DFT (r2SCAN) run on Th7Co4Ge2Si7 (Pm) finished: formation energy = -0.72 eV atom⁻¹